| crystal | case | functional | remark | energetically favored charge state across the whole bandgap of monolayer (ML) MoS$_2$ [e] |
|---|---|---|---|---|
| O vacancy near the interface of an amorphous SiO$_2$ layer on a MoS$_2$ monolayer | site in the amorphous SiO$_2$ film, 3.2 Å off interface 2, CN = 2 (Si) | r2SCAN+rVV10 | one site in one model; shallow levels aren't counted | 0.00 |